Within PET-OMAD-S (machine-learned potential), the (11-20) face of AuYS2 (P3m1) (film thickness 11.0 Å) (remark: doubtful: the cells may differ in a second way, such as a distortion that only some of them made, so their differences needn't come from the stated change) is found to have a surface energy γ of 0.26 J/m^2.